First-principles data

4H-SiC (P63mc) with a substitutional Tl concentration of 3.0×10²¹/cm³ (6.25% of C lattice sites), neutral dopant in a periodic supercell, hexagonal site with 4 Si neighbors, undoped r2SCAN lattice parameters, 3m site symmetry, without SOC; LAK on r2SCAN geometries (remark: not checked against measurements; the structure may be peculiar to so small a cell; another form is close in energy, and other methods may prefer it); calculated mean energy of the Tl p in-gap level relative to the valence band maximum: 2.17 eV; calculated Tl p gap-state band bottom, measured from the valence-band maximum: 1.52 eV; calculated top of the Tl p level in the gap, above the valence band edge: 2.85 eV; occupancy of the Tl p level in the band gap: 84 %; percentage of the Tl p defect level within the gap projected onto Tl: 32 %